{"formula": "Ag2NaTlSe2", "sg": "P-3m1", "xc": "PET-MAD-S 1.6 (machine-learned potential)", "remark": "without LO-TO splitting", "ω_max(Γ) [1/cm]": 162}
{"formula": "CoFe2Ir6Zr3", "sg": "C2/m", "xc": "PET-OMat-S (machine-learned potential)", "remark": "without LO-TO splitting", "ω_max(Γ) [1/cm]": 238}
{"formula": "Al7InN5AsP2", "sg": "Pm", "case": "+2% uniaxial strain along [010]", "xc": "PET-OMAD-S (machine-learned potential)", "remark": "without LO-TO splitting", "ω_max(Γ) [1/cm]": 716}
{"formula": "SRO", "sg": "Imma", "xc": "r²SCAN", "remark": "without LO-TO splitting", "ω_max(Γ) [1/cm]": 638}
{"formula": "Al2In3As2Sb3", "sg": "Imm2", "xc": "PBEsol", "remark": "without LO-TO splitting", "ω_max(Γ) [1/cm]": 327}
{"formula": "Sn2CaO5", "sg": "C2/c", "xc": "PBEsol", "remark": "without LO-TO splitting", "ω_max(Γ) [1/cm]": 757}
{"formula": "AlHg2AgS4", "sg": "I-42m", "xc": "PBEsol", "remark": "without LO-TO splitting", "ω_max(Γ) [1/cm]": 415}
{"formula": "InNaTe2", "sg": "I4/mcm", "xc": "r²SCAN", "remark": "without LO-TO splitting", "ω_max(Γ) [1/cm]": 191}